rev-vdW-DF2 run on Sb₂As₂Te₃ in Pm, monoclinic, at 6 GPa finished: atomic volume = 26 Å3/atom